{"compound": "α-cristobalite SiO2(101) surface with 4.9 single silanol groups per nm²", "system": "band of the rock of CH3 bonded to Si (mixed with the antisymmetric Si-C stretch of CH3 bonded to Si; the 2nd highest in wavenumber of 3 such; 2 modes per cell) at the reacting site before the step O-SiMe3* + SiCl4 → O-SiCl3* + SiMe3Cl (earlier: SiMe3(NMe2) binds at O-H and loses NMe2 as HNMe2), 1.6 nm² cell", "method": "r2SCAN+rVV10", "remark": "not checked against measurements", "IR intensity per cell with the field normal to the surface [km/mol]": 0.2}